- CdSn2As2 (R-3m), (01-15) surface: r²SCAN+rVV10 surface energy 0.57 J/m²
- keithconnite (Pd20Te7), (01-12)-oriented surface: r²SCAN+rVV10 surface energy 1.14 J/m²
- (10-10) Ti4GaN2 surface (P63/mmc, no. 194): DFT (r2SCAN) surface energy 1.99 J/m²
- (114) Pb5Bi3 surface (I4/mcm, no. 140): r²SCAN+rVV10 (remark: perhaps lowered by a distortion) surface energy 0.49 J/m²
- (11-1) In31NbTe16Se32 surface (Cm, no. 8): r²SCAN+rVV10 surface energy 0.43 J/m²
- (100) HgGa2O4 surface (Fd-3m, no. 227): DFT (r2SCAN) (remark: may be polar) surface energy 1.18 J/m²
- (001) Sr7Au5 surface (C2/m, no. 12): DFT (r2SCAN) surface energy 0.33 J/m²
- (010) AgCdGaTe3 surface (C2221, no. 20): r²SCAN+rVV10 surface energy 0.42 J/m²
- Pd5GaAs (P4/mmm), (101) surface: DFT (r2SCAN) surface energy 1.33 J/m²
- (10-14) Sc2CO surface (R-3m, no. 166): DFT (r2SCAN) surface energy 1.29 J/m²
- (112) Pb3Ge surface (P-4m2, no. 115): r²SCAN+rVV10 surface energy 0.43 J/m²
- KInO2 (R-3m), (10-11) surface: DFT (r2SCAN) surface energy 0.82 J/m²
- (102) SrPd2Si2 surface (I4/mmm, no. 139): DFT (r2SCAN) surface energy 1.01 J/m²
- Mg3NiRh2 (Cmmm), (010) surface: DFT (r2SCAN) surface energy 1.64 J/m²
- (1-10) Sn15SiH64 surface (P1, no. 1): r²SCAN+rVV10 surface energy 0.09 J/m²
- (11-20) HoMgNi surface (P-62m, no. 189), no spin: DFT (r2SCAN) surface energy 1.12 J/m²